PET-OMat-S (machine-learned potential) gives Cu2CoAl in P3m1 a polycrystalline shear modulus in the Voigt-Reuss-Hill approximation of 56.10 GPa, a VRH Young's modulus of 147.8 GPa, a C11 of 198.4 GPa, a C12 of 109.0 GPa, a C13 of 88.01 GPa and a C33 of 250.0 GPa.